Simulation summary

β-trisilicon tetranitride in P63/m, hexagonal, substitutional platinum impurity at the silicon site (PtSi), charge -1, spin 1/2, about C1 symmetry, nucleus: N with 2 Si at 1.71 to 1.72 Å and 1 Pt at 2.04 Å, 2.04 Å from the atom with the most spin by DFT-HSE06 -> ¹⁴N principal hyperfine coupling constant (smallest in magnitude) 5.00 MHz, ¹⁴N principal hyperfine coupling constant (middle by magnitude) 5.63 MHz, principal ¹⁴N hyperfine coupling constant of largest magnitude 11.2 MHz, core spin-polarisation contribution to the ¹⁴N Fermi contact term -1.28 MHz
wurtzite GaN in P63mc, Al on Ga's site next to interstitial N, charge +2, spin 1/2, about C1 symmetry, nucleus: N with 1 N at 1.18 Å and 2 Ga at 2.06 to 2.12 Å, 1.18 Å from the atom with the most spin by DFT-HSE06 -> ¹⁴N principal hyperfine coupling constant (smallest in magnitude) -12.8 MHz, ¹⁴N principal hyperfine coupling constant (middle by magnitude) -16.0 MHz, principal ¹⁴N hyperfine coupling constant of largest magnitude 36.3 MHz, core spin-polarisation contribution to the ¹⁴N Fermi contact term -14.8 MHz